First-principles data

| crystal | case | method | Ni 3d component of the MO hosting the attached electron after geometry relaxation of the anion [%] | Cl 3p component of the MO hosting the attached electron after geometry relaxation of the anion [%] | RMS orbital radius of the additional electron in the relaxed negative ion [Å] |
|---|---|---|---|---|---|
| gaseous NiCl2(NH3) | name: amminedichloronickel | ωB97M-V//ωB97X-D3(BJ) | 90 | 8 | 1.1 |